Simulation summary

Within r2SCAN+rVV10, Ti-doped polar orthorhombic Hf$_{0.5}$Zr$_{0.5}$O$_{2}$ (Pca2₁) with Ti on 6.25% of cation sites ((111) film at -2% biaxial strain, one quasi-random Hf15Zr15Ti2O64 cell, single domain, axis 1 the long one and 3 along the polarization as counted from fluorite) (remark: not checked against measurements) is found to have an out-of-plane d$_{33}$,f of a substrate-clamped film of -2.69 pm/V.
Within DFT (PBEsol), polar orthorhombic (Pca21) ZrO2 with N on 3.12% of the anion sites and compensating vacancies on 1.56% of the O sites ((001) film at +2% biaxial strain, Zr32O61N2 cell, single domain, axis 1 the long one and 3 along the polarization as counted from fluorite) (remark: not checked against measurements) is found to have an out-of-plane d$_{33}$,f of a substrate-clamped film of -5.31 pm/V.